Calculated properties

In the lab, CdSe (F-43m) shows a band gap of 1.67 eV (zincblende).
Task: estimate the HSE result for zinc-blende CdSe.
Answer: computed band gap 1.48 eV

Q: What does HISS give for YLuAgO2 (I4mm)?
A: The density of states within about 0.4 eV of the Fermi level is 0.145 states/eV per atom and the highest zone-centre vibration of the computed cell is 622.7 cm⁻¹.

Measurements on unstrained CdTe (β, F-43m) find a band gap of 1.44 eV (300 K).
Task: estimate the LC-ωPBE result for cubic CdTe ((111)-plane biaxial strain: +1%).
Answer: computed smallest direct gap 5.917 eV

Q: What does TASK give for Ca2BN2H (R-3m)?
A: The computed band gap is 4.98 eV.

Task: estimate the OFR2 result for CaSnTe2 (P4/mmm).
Answer: hole mass (harmonic mean over directions) 0.041 m_e

Task: estimate the r²SCAN result for TiAu2 (I4/mmm) ((100)-plane biaxial strain: -1.2%) (remark: without LO-TO splitting).
Answer: highest zone-center phonon frequency 227 cm⁻¹

Task: estimate the GFN1-xTB (tight binding) result for 3R graphite (C) (-2% [11-20] uniaxial strain).
Answer: lowest optical phonon at the zone centre (negative if imaginary) 754.8 cm⁻¹

Task: estimate the HISS result for Zr5W (C2/m).
Answer: volume 22.3 Å³ per atom

Task: estimate the r²SCAN result for Cs4TlBr5 (I4) ((001)-plane biaxial strain: +1%).
Answer: computed smallest direct gap 4.372 eV

Task: estimate the MACE-MPA-0 (machine-learned potential) result for ordered MgS0.25Se0.75 (Cm).
Answer: lowest optical phonon at the zone centre (negative if imaginary) 61.20 cm⁻¹

Q: What does TM give for Ni2Ge (Pmmn)?
A: The density of states within about 0.2 eV of the Fermi level is 0.404 states/eV per atom.

Task: estimate the r²SCAN result for Mg3CdTeS3 (R3m) (+1% [11-20] uniaxial strain).
Answer: lattice constant a 8.360 Å, lattice constant c 10.16 Å, density 3.290 g/cm³, mean distance to the nearest neighbour 2.525 Å, shortest distance from Mg to its first shell of neighbours 2.481 Å and longest distance from Mg to its first shell of neighbours 2.720 Å

Task: estimate the r²SCAN result for KLaTi2O6 (C2/m).
Answer: lowest optical phonon at the zone centre (negative if imaginary) 36.45 cm⁻¹, mean electronic relative permittivity 3.490 and long-wavelength refractive index (mean over directions) 1.868

Task: estimate the DFT-LDA result for Ge9Si (R3m).
Answer: bulk modulus 76 GPa

Task: estimate the GGA-PBEsol result for Sc3CoAl3Ge2 (P-62m).
Answer: density of states within about 0.2 eV of the Fermi level 0.316 states/eV per atom, shear modulus (Hill average) 84.61 GPa, Young's modulus (Hill average) 201.9 GPa, elastic constant C11 205.1 GPa, elastic constant C12 52.34 GPa and elastic constant C13 67.69 GPa

In the lab, AlN (wurtzite, P63mc) shows a band gap of 6.2 eV (300 K, direct).
Q: What does r²SCAN give for AlN (R3m)?
A: The computed band gap is 4.47 eV.